First-principles data

We ran r²SCAN+D4 on Ag3Cu2 (space group R-3m) and found that its D(E) averaged from about 0.2 eV below to about 0.2 eV above EF is 0.264 states/eV per atom.
We ran DFT-PBEsol on Co₂Pt₃ (space group Fmmm, no. 69) (remark: doubtful: it relaxed to a cell whose proportions differ from the given one's by over 8%) and found that its net magnetization is 0.97 μB per atom.
When Cu substituting for Sn (Cu_Sn) in SnHg₃S₄ (space group I4̄2m, no. 121) (1 of 4 replaced) is calculated with DFT-PBEsol, the calculated HOMO-LUMO gap is 0.000 eV.
We ran DFT (LDA) on the (110) surface of Ag3SiTe4 (space group Pmn21) (11.3 Å film) (remark: doubtful: it includes the strain energy of another functional's geometry) and found that its surface formation energy is 0.28 J/m2.